We ran PBE on Pb3ZrTi2O9 (P4mm) (+1.6% uniaxial strain along [001]) and found that its directional harmonic mean hole mass ⟨1/mh*⟩⁻¹ is 0.648 mₑ, its strain energy is 0.214 meV per atom and its uniaxial stress (tension positive) is 0.295 GPa.